ordered Ti2Ga0.5Al0.5N (P-6m2) was studied in WC, where its density of states within about 0.2 eV of the Fermi level equals 0.437 states/eV per atom.

Within HSE06, NiRuSc2 (P4/mmm) (P = 20 GPa) (remark: doubtful) is found to have a density of states within about 0.2 eV of the Fermi level of 0.308 states/eV per atom and a mean Fermi velocity of 4.478 10⁵ m/s.

Within MS-B86bl, Al6PtSi2 (P-62m) is found to have a density of states within about 0.2 eV of the Fermi level of 0.255 states/eV per atom.

ordered BaZn2AlSi0.5Ge0.5 (Amm2) (-1.5% axial strain in the [001] direction) was studied in r2SCAN+SOC, where its density of states within about 0.2 eV of the Fermi level equals 0.365 states/eV per atom, its energy relative to the unstrained cell equals 0.974 meV/atom and its uniaxial stress, positive in tension equals -1.060 GPa.

Within WC, Co3YB2 (P6/mmm) is found to have a density of states within about 0.2 eV of the Fermi level of 0.533 states/eV per atom.

Within OFR2, ordered HgSe0.25Te0.75 (R-3m) (remark: doubtful) is found to have a density of states within about 0.2 eV of the Fermi level of 0.527 states/eV per atom.

TaNbTiN3 (Cm) was studied in r2SCAN, where its density of states within about 0.2 eV of the Fermi level equals 0.547 states/eV per atom, its Drude plasma energy (mean over directions) equals 3.248 eV and its resistivity times mean free path, ρλ (mean over directions) equals 13.89 10⁻¹⁶ Ω m².

Within PBEsol, ordered InAs0.25P0.75 (Pm-3m) (+2% [110] uniaxial strain, lateral dimensions fixed) is found to have a density of states within about 0.2 eV of the Fermi level of 0.580 states/eV per atom, an energy relative to the unstrained cell of 3.149 meV/atom and a uniaxial stress, positive in tension of 2.356 GPa.

Within r2SCAN, AlAuTa2 (Cmm2) is found to have a density of states within about 0.2 eV of the Fermi level of 0.461 states/eV per atom, a mean Fermi velocity of 4.316 10⁵ m/s, a Drude plasma energy (mean over directions) of 4.203 eV and a resistivity times mean free path, ρλ (mean over directions) of 15.85 10⁻¹⁶ Ω m².

HfRuNiAl (F-43m) was studied in PBEsol, where its density of states within about 0.2 eV of the Fermi level equals 0.638 states/eV per atom and its mean Fermi velocity equals 4.083 10⁵ m/s.

Mo4C (I41/amd) was studied in PBEsol, where its density of states within about 0.2 eV of the Fermi level equals 0.749 states/eV per atom.

RhRu (Pmma) was studied in HSEsol, where its density of states within about 0.2 eV of the Fermi level equals 0.820 states/eV per atom and its mean Fermi velocity equals 5.205 10⁵ m/s.

Within HSE06, MgZrIrCu (F-43m) is found to have a density of states within about 0.2 eV of the Fermi level of 0.475 states/eV per atom, a mean Fermi velocity of 5.298 10⁵ m/s, a shear modulus (Hill average) of 47.21 GPa, a Young's modulus (Hill average) of 127.6 GPa, an elastic constant C11 of 179.6 GPa and an elastic constant C12 of 125.5 GPa.

Within LDA, Al5RhRu4 (P4/m) is found to have a density of states within about 0.2 eV of the Fermi level of 0.694 states/eV per atom.

Within HISS, GaCu2Mg (P4/mmm) (strained +1.2% in shear between [100] and [001]) is found to have a density of states within about 0.2 eV of the Fermi level of 0.220 states/eV per atom, a mean Fermi velocity of 12.36 10⁵ m/s, an energy relative to the unstrained cell of 0.377 meV/atom and a shear stress of 0.772 GPa.

MnCr2Ta (F-43m) was studied in LDA, where its density of states within about 0.2 eV of the Fermi level equals 0.682 states/eV per atom and its mean Fermi velocity equals 2.423 10⁵ m/s.

Rh3WMg2 (P4/mmm) was studied in r2SCAN+D3(BJ), where its density of states within about 0.2 eV of the Fermi level equals 0.571 states/eV per atom.

Within PBEsol, SnZnAgRu (F-43m) (with the lattice vectors of RuRhZnSn) is found to have a density of states within about 0.2 eV of the Fermi level of 0.515 states/eV per atom and a mean Fermi velocity of 6.182 10⁵ m/s.

Y2AuGe (Amm2) was studied in HSE06, where its density of states within about 0.2 eV of the Fermi level equals 0.288 states/eV per atom and its mean Fermi velocity equals 4.653 10⁵ m/s.

In2AlAg (Amm2) was studied in r2SCAN, where its density of states within about 0.2 eV of the Fermi level equals 0.357 states/eV per atom, its mean Fermi velocity equals 11.21 10⁵ m/s, its Drude plasma energy (mean over directions) equals 8.028 eV and its resistivity times mean free path, ρλ (mean over directions) equals 9.848 10⁻¹⁶ Ω m².

Within HSE06, Ni4AgW (F-43m) is found to have a density of states within about 0.2 eV of the Fermi level of 0.700 states/eV per atom.

Within N12, PtSrGe2Si (I4mm) is found to have a density of states within about 0.2 eV of the Fermi level of 0.325 states/eV per atom.

Within AM05, CuNiTaSi2 (I-4m2) is found to have a density of states within about 0.2 eV of the Fermi level of 0.214 states/eV per atom.

CuBa3N2O (P4/mmm) was studied in HLE17 (remark: doubtful: a missing or small moment may come from starting with too little spin, or none), where its density of states within about 0.2 eV of the Fermi level equals 0.533 states/eV per atom.